First-principles data

r2SCAN+U shifted to the HSE06 gap predicts that trigonal FeCmTeO6 (P-31c) has an index of refraction at 589 nm for light polarized perpendicular to the c-axis of 2.06 and an index of refraction for c-polarized light (589 nm) of 2.00. r²SCAN predicts that rhombohedral CuPd3Se6 (R3) has a ΔE_f of -0.2 eV/atom. r²SCAN gives AmCm(PO4)2 (I-4m2) a convex hull distance ΔE_hull of 20 meV per atom, a cohesive energy of 6.02 eV/atom, a theoretical density of 7.22 g/cc, a total magnetic moment of 1 μB per formula unit and a DFT+SOC formation energy of -3.059 eV/atom. r²SCAN gives tetragonal La2Ir4ZnAs3 (P-4m2) a mean atomic volume of 18 Å³ per atom.